First-principles data

Task: estimate the r2SCAN+rVV10 result for an interstitial N atom in 2H-molybdenum(IV) selenide [P63/mmc, #194].
Answer: nearest-neighbor N-Se distance (charge state 0) 1.88 Å and nearest-neighbor N-Se distance (charge state -1) 1.87 Å

Task: estimate the CCSD(T)//PBE0-D3(BJ) result for the gas-phase reaction [InI]2 → 2 InI.
Answer: dissociation enthalpy at 298 K 80.3 kJ mol⁻¹